Calculated properties

Calculations on trigonal CuSe (#164) (start: r²SCAN) with G0W0@r2SCAN yield a G0W0 quasiparticle lifetime of electrons 2 eV above the Fermi level of 5.6 fs, an inelastic mean free path of electrons at 2 eV from one-shot GW of 1.1 nm, a quasihole lifetime at 2 eV from one-shot GW of 2.3 fs, a hole λ_inel (2 eV, G₀W₀) of 0.3 nm and an inelastic mean free path of electrons at 5 eV from one-shot GW of 1.9 nm.